Calculated properties

[HSE06] cubic CaF2, interstitial vanadium diffusion, path: the lowest for long-range travel, charge +2 (remark: depends on the cell's size; the supercell may bias an open shell's anisotropy; not checked against measurements): strain derivative of the migration barrier for biaxial strain in the (001) plane (tensile positive), minimum over orientations = -134 meV/%, highest slope of migration energy vs. tensile biaxial strain in the (001) plane among hop orientations = -59 meV/%, smallest signed change in migration barrier per unit tensile strain over all orientations, uniaxial stress along [110] = -125 meV/%, upper limit over orientations of the slope of hopping barrier versus tensile strain, uniaxial loading along [110] = 63 meV/%
[PBEsol] cubic Sc2O3 [Ia-3], W migration by the interstitial mechanism, path: the lowest for long-range travel, charge +2 (remark: the supercell may bias an open shell's anisotropy; not checked against measurements): strain derivative of the migration barrier for biaxial strain in the (001) plane (tensile positive), minimum over orientations = -125 meV/%, highest slope of migration energy vs. tensile biaxial strain in the (001) plane among hop orientations = 198 meV/%, smallest signed change in migration barrier per unit tensile strain over all orientations, uniaxial stress along [110] = -85 meV/%, upper limit over orientations of the slope of hopping barrier versus tensile strain, uniaxial loading along [110] = 157 meV/%
[r2SCAN] alpha-Al2O3 [R-3c, rhombohedral], interstitial Pt (Pt_i) diffusion, path: the lowest for long-range travel, charge +2 (remark: a change of spin could lower the barrier; a rival form or path lies close; the supercell may bias an open shell's anisotropy; not checked against measurements): slope of migration energy vs. tensile biaxial strain in the (001) plane = 48 meV/%, smallest signed change in migration barrier per unit tensile strain over all orientations, uniaxial stress along [100] = -32 meV/%, upper limit over orientations of the slope of hopping barrier versus tensile strain, uniaxial loading along [100] = 72 meV/%
[DD-r²SCAN] 4H-SiC, vacancy-assisted diffusion of substitutional S on Si sites, path: the lowest for long-range travel within one plane, charge +1 (remark: a rival form or path lies close; the supercell may bias an open shell's anisotropy; not checked against measurements): slope of migration energy vs. tensile biaxial strain in the (001) plane = -269 meV/%, smallest signed change in migration barrier per unit tensile strain over all orientations, uniaxial stress along [100] = -198 meV/%, upper limit over orientations of the slope of hopping barrier versus tensile strain, uniaxial loading along [100] = 75 meV/%